Computed values

RPBE//r²SCAN+rVV10 gives the reaction Al(acac)2* + F* + Sn(acac)2(g) → Al(acac)3* + SnF(acac)(g) at a top Al atom (originally bonded to 5 F) on amorphous AlF3 (1.39 nm² cell) (remark: not checked against measurements; a state may be metastable; crowded by its periodic images; one site of one small amorphous model) a reaction energy of the ligand's uptake of 1.11 eV.
harmonic transition-state theory on r²SCAN+rVV10//rev-vdW-DF2 gives the elementary step Ta(NH3)Br* → Ta(NH3)* + Br* on the N-terminated (10-11) surface of ε-phase TaN (remark: the same calculation in rev-vdW-DF2 missed its lab check on barriers) a log10 of the forward rate constant in s⁻¹ (200 °C) of 9.7, a log10 of the forward rate constant in s⁻¹ (300 °C) of 10.3, a log10 of the forward rate constant in s⁻¹ (400 °C) of 10.7 and a log10 of the backward rate constant in s⁻¹ (300 °C, per site at unit coverages) of 10.6.
r²SCAN ΔSCF predicts that a Ga atom (neighbours O at 1.83, 1.83, 1.99 and 2.21 Å; H at 1.60 Å; nearest metal Zn at 2.91 Å; 1.6 Å from the defect) at an O vacancy holding one H (charge -1; as H on metal; the missing O was bonded to 2 Ga and 1 Zn; nearest metals Ga at 1.7 Å, Zn at 1.8 Å, Ga at 2.5 Å, Zn at 3.1 Å and Zn at 3.3 Å) in amorphous ternary oxide containing gallium and zinc in a mole ratio of 1 to 5 (remark: not checked against measurements; a learned potential made the glass; metals trap two of the electrons, and in HSE06 such forms are almost never as stable as charge +1; without the cell's charged background, about 0.2 eV higher per unit of positive charge) has a core-level Ga 2p binding-energy shift (relative to its element's mean in the defect-free film) of -0.20 eV.
HSE06 on r²SCAN geometries gives an O atom (bonded to 2 In, 1 Ga and 1 Zn at 1.92 to 2.29 Å) in amorphous phase of In-Ga-Zn-O with 2:2:1 cation stoichiometry (pristine, quenched model 5) (remark: such values missed their lab check; a learned potential made the glass) a quadrupole coupling C_Q of ¹⁷O of -2.50 MHz.